Q: What does r²SCAN+rVV10 give for CdZn2TeSe2 (space group Cmc21)?
A: The flatness of the crystal's equilibrium form is 1.02, the surface area fraction of the dominant form on the equilibrium crystal shape is 24 %, the average surface energy γ$_{avg}$ of the Wulff particle is 0.488 J/m^2 and the formation energy ΔE$_{f}$ for a 5 nm crystallite is -0.588 eV per atom.

Q: What does r²SCAN+rVV10 give for Sc3Cu2Ga (space group P-3m1)?
A: The V/N is 17.4 Å³ per atom.

Q: What does r2SCAN meta-GGA give for Sc$_{5}$Co$_{2}$ (space group C2/c)?
A: The incompressibility is 75 GPa.

Q: What does r2SCAN meta-GGA give for thortveitite-type Mg2As2O7 (space group C2/m)?
A: The modulus of rigidity is 56 GPa and the Young's modulus is 146 GPa.